Calculated properties

tetragonal Cs4InI5 in I4, tetragonal was studied in r2SCAN+rVV10 (remark: the crystal is unstable), where its energy to give off solid I equals 0.49 eV per I atom.